Task: estimate the RPBE//r²SCAN+rVV10 result for the reaction AsH3(g) + Cl* → AsH2* + HCl(g) (exchange with a surface group; the two bonds swap partners) at a surface Si atom on chlorine-terminated Si(111) surface (1.15 nm² cell) (remark: not checked against measurements).
Answer: activation barrier (from the adsorbed state) 3.25 eV, transition-state energy (relative to the separated reactants) 3.32 eV, reverse barrier (from the adsorbed products) 2.77 eV and overall barrier (largest rise from any state to a later one, desorption included) 3.32 eV

Task: estimate the RPBE//r²SCAN+rVV10 result for the reaction Cl* + H* → HCl(g) (recombinative desorption) at an adatom and the nearest rest atom (Ge-Cl and Ge-H) on otherwise clean Si(111)-2x2 adatom structure (1.54 nm² cell) (remark: r2SCAN+rVV10 missed its lab check on barriers).
Answer: activation barrier 1.79 eV and reverse barrier (from the adsorbed products) 0.16 eV

Task: estimate the RPBE//r²SCAN+rVV10 result for the reaction SiH2Cl2(g) → SiHCl2* + H* (dissociative adsorption; SiHCl2 goes to the C atom and H to the Si atom) at two bonded surface atoms (bare Si and bare C) on otherwise H-passivated 4H-SiC(11-20) (1.07 nm² cell) (remark: r2SCAN+rVV10 missed its lab check on barriers).
Answer: activation barrier (from the adsorbed state) 0.23 eV, transition-state energy (relative to the separated reactants) 0.44 eV, reverse barrier 1.77 eV and overall barrier (largest rise from any state to a later one) 0.44 eV

Task: estimate the ωB97M-V//r²SCAN+rVV10 result for the reaction N-AlMeCl* + NH3 → N-AlCl(NH2)* + CH4 (co-reactant's ligand exchange; following N-H* + AlMe2Cl → N-AlMeCl* + CH4; the grafted Al is bonded to one N and one NH2 of the surface) on AlN(10-10) with Al-NH2 and N-H surface groups, one on each top Al and N atom (0.93 nm² cell) (remark: r2SCAN+rVV10 missed its lab check on barriers).
Answer: activation barrier (from the adsorbed state) 1.82 eV, transition-state energy (relative to the separated reactants) 1.39 eV, reverse barrier (from the adsorbed products) 2.67 eV and overall barrier (largest rise from any state to a later one, desorption included) 1.82 eV